Relaxed structures from a DFT study of Au on Al's site at the Sb core of the 90° Shockley partial in AlSb (F-43m)

They can include metastable forms and reference structures, such as a clean host or a free molecule. Learned potentials proposed many of the starting structures, and made any amorphous part.

The defect in the dipole's cell (Al287AuSb288, charge -3, net moment 1 μB), relaxed in r2SCAN:
576
Lattice="21.3824 -21.4636 0.0156 23.9224 21.4636 -0.0279 0 0 17.4789" pbc="T T T"
Sb 22.248 -18.339 0.03
Al 24.743 -17.434 0.027
Sb 17.064 -14.754 0.018
Sb 24.636 -14.756 0.016
Al 19.588 -13.859 0.021
Al 27.123 -13.813 0.006
Sb 11.957 -11.178 0.027
Sb 19.56 -11.174 0.015
Al 22.086 -10.282 0.01
Sb 22.126 -7.601 0.009
Al 9.371 -6.667 0.023
Al 17.091 -6.692 0.004
Al 24.651 -6.699 0.001
Al 32.149 -6.721 0.007
Sb 32.231 -4.053 -0.005
Sb 39.483 -4.14 -0.005
Sb 9.278 -3.987 0.026
Sb 24.784 -4.021 -0.001
Al 4.177 -3.121 0.028
Al 19.789 -3.127 0
Sb 20.161 -0.466 -0.003
Sb 41.675 -0.472 -0.007
Sb 23.028 3.124 -0.004
Sb 38.568 3.053 0.006
Sb 15.637 3.264 -0.008
Al 25.572 4.032 -0.007
Al 33.306 3.971 0.042
Al 41.074 4.019 0.008
Al 18.129 4.085 0
Sb 18.204 6.739 0.001
Sb 25.692 6.71 -0.001
Sb 33.314 6.678 0.039
Al 20.707 7.619 -0.002
Al 28.234 7.594 0.004
Al 35.871 7.567 -0.005
Sb 20.727 10.284 0.004
Sb 28.268 10.279 0.003
Al 15.72 11.136 0.015
Al 23.233 11.185 -0.001
Al 30.801 11.179 0.014
Sb 15.691 13.788 0.048
Sb 23.191 13.858 0.001
Sb 30.77 13.866 0.002
Al 18.188 14.677 -0.003
Al 25.7 14.758 -0.001
Sb 25.588 17.432 -0.002
Al 20.547 18.315 -0.002
Sb 3.808 -0.452 0.117
Al 8.665 0.433 0.068
Al 1.262 0.454 0.062
Al 34.756 -3.186 0.18
Al 15.096 0.676 0.32
Sb 35.331 -0.583 0.632
Al 12.733 0.665 1.405
Sb 13.322 -3.89 2.023
Sb 37.889 -0.67 1.994
Al 13.261 -6.597 2.122
Sb 31.348 -0.493 2.086
Al 26.474 0.458 2.103
Sb 11.94 3.174 2.059
Al 7.067 4.08 2.147
Al 14.386 4.153 2.148
Al 9.476 7.639 2.119
Sb 18.48 -18.329 2.209
Al 20.988 -17.428 2.213
Sb 20.868 -14.751 2.202
Sb 28.367 -14.722 2.173
Al 15.743 -13.902 2.201
Al 23.38 -13.858 2.197
Sb 15.745 -11.192 2.194
Sb 23.343 -11.181 2.191
Sb 30.83 -11.175 2.163
Al 18.284 -10.285 2.2
Al 25.852 -10.274 2.188
Al 33.349 -10.347 2.175
Al 10.697 -10.234 2.215
Sb 33.341 -7.705 2.174
Sb 18.329 -7.593 2.205
Sb 25.885 -7.603 2.183
Sb 10.708 -7.518 2.205
Al 20.872 -6.705 2.194
Al 28.4 -6.713 2.171
Sb 5.497 -3.994 2.22
Sb 21.008 -4.023 2.198
Sb 28.503 -4.039 2.164
Al 38.267 -3.3 2.201
Al 31.022 -3.164 2.167
Al 15.967 -3.067 2.162
Al 23.555 -3.114 2.179
Sb 23.906 -0.447 2.168
Al 19.041 0.444 2.216
Al 42.802 0.464 2.19
Sb 4.609 3.117 2.194
Sb 19.297 3.119 2.186
Sb 26.836 3.125 2.169
Al 37.167 3.862 2.179
Al 21.808 4.027 2.186
Al 29.425 3.982 2.168
Sb 37.128 6.597 2.178
Sb 21.928 6.703 2.185
Sb 29.508 6.681 2.182
Sb 14.453 6.794 2.181
Al 16.966 7.614 2.187
Al 24.446 7.61 2.185
Al 32.06 7.581 2.227
Sb 16.974 10.267 2.198
Sb 24.485 10.289 2.187
Sb 32.087 10.288 2.205
Al 19.473 11.162 2.192
Al 27.008 11.19 2.188
Sb 19.43 13.824 2.198
Sb 26.981 13.873 2.188
Al 21.92 14.742 2.188
Al 29.505 14.786 2.192
Sb 21.803 17.411 2.185
Al 24.288 18.327 2.181
Sb 23.947 21 2.198
Al 35.84 -6.85 2.281
Al 8.022 -3.04 2.252
Sb 16.547 -0.448 2.256
Al 5.119 0.462 2.273
Sb 34.519 3.026 2.277
Sb 35.801 -4.213 2.375
Sb 7.72 -0.365 2.423
Al 33.842 0.402 2.556
Sb 12.773 -0.404 3.936
Al 30.132 0.435 4.249
Sb 14.504 -7.523 4.344
Sb 32.089 -4.249 4.341
Al 27.305 -3.125 4.346
Al 12.165 -3.001 4.268
Sb 27.605 -0.455 4.323
Sb 41.505 -0.462 4.319
Al 38.906 0.426 4.28
Sb 15.553 3.113 4.313
Al 10.739 4.122 4.269
Sb 10.723 6.777 4.292
Sb 22.252 -18.337 4.398
Al 24.749 -17.435 4.395
Sb 17.059 -14.766 4.384
Sb 24.627 -14.763 4.383
Al 19.586 -13.869 4.385
Al 27.126 -13.864 4.373
Sb 11.958 -11.192 4.392
Sb 19.561 -11.185 4.379
Sb 27.076 -11.198 4.37
Al 22.086 -10.291 4.375
Al 29.581 -10.32 4.353
Al 14.483 -10.237 4.37
Sb 29.576 -7.669 4.359
Sb 22.128 -7.612 4.371
Al 32.098 -6.879 4.36
Al 17.067 -6.661 4.387
Al 24.65 -6.703 4.365
Al 9.454 -6.544 4.396
Sb 39.475 -4.101 4.425
Sb 17.166 -3.971 4.396
Sb 24.779 -4.028 4.358
Sb 9.486 -3.811 4.401
Al 4.146 -3.13 4.392
Al 19.758 -3.108 4.38
Sb 3.784 -0.459 4.391
Al 15.271 0.427 4.412
Al 1.253 0.457 4.384
Al 22.705 0.453 4.386
Sb 23.043 3.122 4.366
Sb 30.672 3.083 4.381
Sb 38.551 3.096 4.362
Sb 8.245 3.258 4.363
Al 18.055 4.01 4.362
Al 25.585 4.028 4.356
Al 41.089 4.011 4.357
Sb 33.319 6.64 4.429
Sb 18.17 6.683 4.37
Sb 25.707 6.712 4.363
Al 13.217 7.648 4.362
Al 20.677 7.585 4.369
Al 28.248 7.606 4.362
Al 35.874 7.55 4.372
Sb 13.209 10.292 4.365
Sb 20.711 10.257 4.374
Sb 28.294 10.301 4.367
Al 15.731 11.113 4.394
Al 23.216 11.171 4.372
Al 30.829 11.228 4.381
Sb 15.711 13.754 4.432
Sb 23.177 13.846 4.373
Sb 30.839 13.935 4.371
Al 18.183 14.701 4.393
Al 25.685 14.748 4.369
Sb 25.565 17.422 4.367
Al 20.539 18.333 4.364
Al 34.522 -3.299 4.544
Sb 20.146 -0.447 4.452
Al 33.305 3.925 4.47
Al 8.835 0.67 4.704
Sb 33.997 -0.681 5.024
Al 11.192 0.659 5.786
Sb 31.374 -0.673 6.323
Sb 11.916 3.173 6.437
Sb 30.831 -11.182 6.538
Al 28.373 -6.756 6.547
Sb 28.439 -4.094 6.542
Sb 21.022 -4.031 6.549
Sb 13.312 -3.891 6.542
Al 30.959 -3.3 6.524
Al 23.568 -3.122 6.547
Sb 37.888 -0.49 6.531
Al 42.759 0.449 6.517
Al 26.459 0.472 6.53
Sb 26.824 3.136 6.548
Al 14.408 4.044 6.511
Al 21.794 4.01 6.545
Al 29.397 4.016 6.545
Sb 14.438 6.711 6.529
Al 9.482 7.625 6.494
Al 24.441 7.596 6.547
Sb 26.97 13.853 6.549
Al 29.49 14.764 6.548
Sb 23.952 21.015 6.539
Sb 18.452 -18.34 6.58
Al 20.969 -17.442 6.58
Sb 20.854 -14.762 6.575
Sb 28.363 -14.718 6.574
Al 15.788 -13.856 6.571
Al 23.369 -13.871 6.57
Sb 15.765 -11.161 6.552
Sb 23.328 -11.194 6.564
Al 18.302 -10.277 6.563
Al 25.837 -10.293 6.552
Al 33.341 -10.324 6.566
Al 10.698 -10.246 6.578
Sb 33.328 -7.68 6.573
Sb 18.345 -7.594 6.555
Sb 25.859 -7.625 6.553
Sb 10.708 -7.529 6.576
Al 35.837 -6.838 6.621
Al 20.886 -6.707 6.556
Al 13.256 -6.602 6.55
Sb 5.471 -4.026 6.565
Al 38.198 -3.168 6.583
Al 7.984 -3.064 6.565
Al 15.924 -3.037 6.603
Sb 23.93 -0.458 6.556
Al 4.903 0.451 6.613
Al 18.825 0.451 6.62
Sb 4.602 3.127 6.568
Sb 19.268 3.109 6.552
Al 37.277 3.991 6.589
Al 7.069 4.087 6.575
Sb 21.921 6.689 6.551
Sb 29.498 6.704 6.555
Sb 37.186 6.686 6.563
Al 16.945 7.583 6.558
Al 32.054 7.585 6.593
Sb 16.968 10.241 6.578
Sb 24.481 10.275 6.552
Sb 32.085 10.289 6.568
Al 19.467 11.148 6.56
Al 27.004 11.173 6.551
Sb 19.433 13.812 6.569
Al 21.917 14.751 6.555
Sb 21.801 17.427 6.553
Al 24.29 18.338 6.551
Sb 35.786 -4.197 6.678
Sb 7.389 -0.443 6.658
Sb 34.729 3.086 6.664
Sb 16.215 -0.364 6.771
Al 35.399 0.475 6.937
Sb 11.157 -0.43 8.298
Al 11.796 -3.029 8.629
Al 30.35 0.436 8.612
Al 10.75 4.108 8.634
Al 27.116 -13.824 8.745
Sb 27.081 -11.164 8.741
Al 14.494 -10.271 8.744
Al 29.593 -10.294 8.723
Sb 14.537 -7.573 8.713
Sb 22.122 -7.604 8.748
Sb 29.602 -7.636 8.734
Al 17.091 -6.695 8.744
Al 24.648 -6.703 8.742
Sb 32.149 -4.125 8.748
Sb 17.223 -4.017 8.736
Sb 24.778 -4.024 8.739
Al 19.791 -3.129 8.739
Al 27.31 -3.115 8.73
Sb 20.161 -0.467 8.733
Sb 27.745 -0.455 8.659
Sb 41.614 -0.465 8.729
Al 22.69 0.455 8.717
Sb 8.308 3.122 8.728
Sb 23.028 3.121 8.733
Sb 30.701 3.101 8.704
Sb 15.636 3.264 8.732
Al 25.57 4.03 8.731
Al 18.129 4.084 8.741
Sb 18.204 6.738 8.745
Sb 25.691 6.708 8.736
Sb 10.715 6.76 8.677
Al 13.222 7.61 8.713
Al 20.706 7.615 8.737
Al 28.232 7.593 8.743
Sb 13.215 10.258 8.721
Sb 20.729 10.28 8.743
Sb 28.268 10.278 8.741
Al 23.232 11.186 8.737
Sb 23.191 13.86 8.736
Sb 30.771 13.867 8.739
Al 18.17 14.713 8.74
Al 25.7 14.759 8.735
Sb 25.589 17.434 8.73
Al 20.528 18.324 8.737
Sb 22.242 -18.341 8.766
Al 24.738 -17.439 8.764
Sb 17.06 -14.758 8.764
Sb 24.629 -14.762 8.754
Al 19.586 -13.861 8.763
Sb 11.957 -11.187 8.769
Sb 19.557 -11.176 8.755
Al 22.083 -10.284 8.75
Al 32.113 -6.778 8.756
Al 9.373 -6.668 8.762
Sb 39.448 -4.091 8.755
Sb 9.28 -3.988 8.765
Al 4.177 -3.118 8.762
Sb 3.8 -0.451 8.842
Al 8.668 0.433 8.807
Al 39.06 0.389 8.764
Al 1.249 0.452 8.777
Sb 38.572 3.065 8.773
Al 33.324 3.919 8.824
Al 41.086 4.017 8.752
Sb 33.327 6.637 8.771
Al 35.875 7.557 8.758
Al 15.72 11.133 8.759
Al 30.8 11.181 8.752
Sb 15.688 13.786 8.799
Al 34.652 -3.28 8.895
Al 15.096 0.676 9.06
Sb 35.019 -0.692 9.266
Al 12.734 0.666 10.145
Sb 13.323 -3.891 10.762
Al 26.462 0.458 10.845
Sb 11.941 3.175 10.8
Sb 20.867 -14.754 10.943
Sb 28.366 -14.724 10.912
Al 23.377 -13.861 10.937
Sb 15.745 -11.195 10.937
Sb 23.339 -11.184 10.932
Sb 30.83 -11.176 10.904
Al 18.283 -10.287 10.943
Al 25.848 -10.279 10.93
Al 33.35 -10.345 10.919
Sb 33.341 -7.705 10.923
Sb 18.328 -7.595 10.945
Sb 25.876 -7.608 10.926
Sb 10.709 -7.519 10.944
Al 20.872 -6.706 10.935
Al 28.39 -6.721 10.919
Al 13.261 -6.598 10.861
Sb 21.007 -4.025 10.938
Sb 28.488 -4.049 10.916
Al 31.004 -3.175 10.936
Al 15.968 -3.068 10.901
Al 23.554 -3.117 10.922
Sb 37.777 -0.555 10.877
Sb 31.302 -0.504 10.873
Sb 23.897 -0.449 10.904
Al 42.815 0.461 10.912
Sb 4.606 3.116 10.931
Sb 19.297 3.117 10.926
Sb 26.835 3.124 10.903
Al 21.809 4.024 10.924
Al 29.424 3.985 10.916
Al 7.065 4.079 10.886
Al 14.386 4.155 10.889
Sb 37.13 6.586 10.937
Sb 21.929 6.7 10.923
Sb 29.508 6.683 10.918
Sb 14.453 6.795 10.922
Al 9.476 7.639 10.86
Al 16.965 7.617 10.929
Al 24.446 7.61 10.923
Sb 16.973 10.271 10.943
Sb 24.486 10.289 10.924
Sb 32.089 10.281 10.933
Al 19.471 11.166 10.924
Al 27.008 11.191 10.925
Sb 19.429 13.828 10.922
Sb 26.981 13.874 10.924
Al 21.919 14.745 10.921
Al 29.505 14.788 10.929
Sb 21.804 17.413 10.913
Al 24.289 18.327 10.911
Sb 23.957 20.999 10.915
Sb 18.475 -18.333 10.957
Al 20.982 -17.431 10.952
Al 15.742 -13.906 10.953
Al 10.697 -10.237 10.956
Al 35.831 -6.813 11.018
Sb 5.496 -3.993 10.955
Al 38.241 -3.169 10.952
Al 8.022 -3.04 10.989
Sb 16.548 -0.448 10.994
Al 19.043 0.443 10.954
Al 5.113 0.461 11.003
Sb 34.531 2.988 11.047
Al 37.175 3.845 10.968
Al 32.065 7.571 10.958
Sb 35.797 -4.176 11.103
Sb 7.715 -0.365 11.158
Al 33.799 0.366 11.349
Sb 12.773 -0.403 12.676
Al 12.164 -3.001 13.007
Al 30.086 0.443 13.016
Al 39.058 0.412 13.027
Al 10.738 4.124 13.01
Sb 10.723 6.779 13.033
Sb 22.249 -18.338 13.136
Al 24.746 -17.436 13.133
Sb 17.066 -14.765 13.13
Sb 24.628 -14.763 13.122
Al 19.588 -13.867 13.127
Al 27.126 -13.863 13.112
Sb 11.959 -11.191 13.133
Sb 19.563 -11.184 13.121
Sb 27.078 -11.197 13.11
Al 22.087 -10.29 13.117
Al 29.582 -10.316 13.094
Al 14.483 -10.235 13.111
Sb 29.581 -7.666 13.101
Sb 22.128 -7.612 13.113
Sb 14.504 -7.521 13.083
Al 32.101 -6.859 13.104
Al 17.068 -6.66 13.127
Al 24.648 -6.703 13.109
Al 9.453 -6.543 13.134
Sb 32.12 -4.233 13.093
Sb 39.489 -4.101 13.12
Sb 17.166 -3.97 13.135
Sb 24.775 -4.03 13.103
Sb 9.484 -3.809 13.139
Al 4.146 -3.13 13.129
Al 19.757 -3.108 13.12
Al 27.301 -3.126 13.099
Sb 3.788 -0.459 13.124
Sb 27.572 -0.455 13.068
Sb 41.627 -0.463 13.084
Al 1.258 0.457 13.113
Al 22.704 0.453 13.127
Sb 15.553 3.113 13.052
Sb 23.043 3.122 13.105
Sb 30.666 3.086 13.117
Sb 38.56 3.071 13.14
Sb 8.244 3.259 13.103
Al 18.056 4.01 13.102
Al 25.586 4.028 13.094
Al 41.074 4.01 13.11
Sb 18.171 6.683 13.11
Sb 25.708 6.712 13.101
Al 35.874 7.55 13.128
Al 20.678 7.585 13.106
Al 28.249 7.608 13.101
Al 13.218 7.652 13.103
Sb 13.211 10.297 13.108
Sb 20.712 10.256 13.106
Sb 28.294 10.303 13.104
Al 15.727 11.137 13.133
Al 23.217 11.171 13.108
Al 30.831 11.226 13.113
Sb 23.178 13.845 13.107
Sb 30.838 13.934 13.106
Al 18.187 14.711 13.112
Al 25.685 14.748 13.106
Sb 25.565 17.421 13.101
Al 20.556 18.331 13.101
Sb 20.145 -0.447 13.192
Al 15.273 0.426 13.151
Al 33.307 3.937 13.234
Sb 33.314 6.649 13.155
Sb 15.707 13.781 13.168
Al 34.535 -3.199 13.264
Al 8.829 0.669 13.442
Sb 34.144 -0.594 13.859
Al 11.188 0.658 14.524
Sb 31.403 -0.658 15.023
Sb 37.998 -0.545 15.215
Sb 11.915 3.171 15.176
Al 14.408 4.043 15.249
Al 9.483 7.632 15.234
Sb 18.458 -18.341 15.326
Al 20.97 -17.441 15.323
Sb 20.86 -14.761 15.315
Sb 28.365 -14.715 15.313
Al 23.372 -13.869 15.31
Al 15.783 -13.847 15.309
Sb 15.769 -11.153 15.291
Sb 23.332 -11.192 15.304
Sb 30.836 -11.174 15.278
Al 18.304 -10.271 15.303
Al 25.841 -10.289 15.293
Al 33.345 -10.309 15.307
Al 10.697 -10.24 15.315
Sb 33.344 -7.664 15.31
Sb 18.346 -7.589 15.295
Sb 25.865 -7.622 15.294
Sb 10.707 -7.524 15.315
Al 20.886 -6.704 15.297
Al 28.38 -6.749 15.288
Al 13.256 -6.599 15.289
Sb 28.46 -4.091 15.285
Sb 5.468 -4.027 15.304
Sb 21.02 -4.029 15.29
Sb 13.312 -3.889 15.281
Al 30.974 -3.263 15.257
Al 38.26 -3.182 15.298
Al 7.981 -3.064 15.305
Al 23.565 -3.12 15.29
Al 15.924 -3.035 15.342
Sb 23.923 -0.456 15.301
Al 26.449 0.475 15.279
Al 42.837 0.455 15.272
Sb 4.6 3.127 15.307
Sb 19.27 3.109 15.291
Sb 26.821 3.139 15.288
Al 21.796 4.012 15.285
Al 29.394 4.02 15.28
Al 37.205 3.956 15.324
Al 7.068 4.088 15.315
Sb 14.439 6.71 15.268
Sb 21.922 6.692 15.289
Sb 29.497 6.709 15.294
Sb 37.196 6.675 15.303
Al 16.944 7.588 15.294
Al 24.443 7.597 15.286
Al 32.052 7.595 15.324
Sb 16.966 10.247 15.311
Sb 24.481 10.276 15.29
Sb 32.083 10.298 15.304
Al 19.469 11.146 15.292
Al 27.004 11.174 15.29
Sb 19.438 13.806 15.29
Sb 26.968 13.854 15.288
Al 21.922 14.745 15.294
Al 29.49 14.761 15.286
Sb 21.812 17.417 15.29
Al 24.299 18.335 15.292
Sb 24.008 21.014 15.294
Al 35.842 -6.785 15.359
Sb 35.812 -4.144 15.403
Sb 7.384 -0.442 15.399
Al 4.896 0.45 15.355
Al 18.827 0.451 15.361
Sb 34.672 3.122 15.407
Sb 16.216 -0.364 15.511
Au 35.653 0.653 15.708
Sb 11.154 -0.429 17.037
Al 30.365 0.433 17.291
Al 11.795 -3.028 17.368
Sb 27.756 -0.449 17.398
Al 39.142 0.398 17.37
Sb 30.695 3.103 17.44
Al 10.749 4.107 17.373
Sb 10.715 6.76 17.416
Sb 27.095 -11.15 17.48
Al 14.493 -10.265 17.48
Al 29.608 -10.27 17.461
Sb 14.537 -7.568 17.452
Sb 29.635 -7.605 17.471
Sb 17.222 -4.014 17.476
Al 27.315 -3.108 17.46
Al 22.689 0.457 17.463
Sb 8.307 3.123 17.467
Al 13.222 7.61 17.451
Sb 13.216 10.258 17.458
